Simulation summary

SrGdAuSe3 in Cmcm; r2SCAN+rVV10; ⟨q_Bader⟩(Sr) 1.53 e; ⟨q_Bader⟩(Gd) 1.85 e; ⟨q_Bader⟩(Au) -0.27 e; ⟨q_Bader⟩(Se) -1.04 e
LaMnS3 in Pnma; DFT (r2SCAN); ⟨q_Bader⟩(La) 1.92 e; ⟨q_Bader⟩(Mn) 1.33 e; ⟨q_Bader⟩(S) -1.08 e
FrAt2 in C2/m; r2SCAN+rVV10; ⟨q_Bader⟩(Fr) 0.81 e; ⟨q_Bader⟩(At) -0.41 e
Pd5Ga6 in Immm; DFT (r2SCAN); ⟨q_Bader⟩(Pd) -0.59 e; ⟨q_Bader⟩(Ga) 0.49 e
TlPaOS2 in P4/mmm; DFT (r2SCAN); ⟨q_Bader⟩(Tl) 0.65 e; ⟨q_Bader⟩(Pa) 2.65 e; ⟨q_Bader⟩(O) -1.16 e; ⟨q_Bader⟩(S) -1.07 e
Fr4IBr3 in Cmmm; r2SCAN+rVV10; ⟨q_Bader⟩(Fr) 0.84 e; ⟨q_Bader⟩(I) -0.81 e; ⟨q_Bader⟩(Br) -0.85 e
Cu3Ga in I4/mmm; DFT (r2SCAN); ⟨q_Bader⟩(Cu) -0.08 e; ⟨q_Bader⟩(Ga) 0.25 e
TiNb4In in Cmmm; DFT (r2SCAN); ⟨q_Bader⟩(Ti) 0.92 e; ⟨q_Bader⟩(Nb) 0.00 e; ⟨q_Bader⟩(In) -0.94 e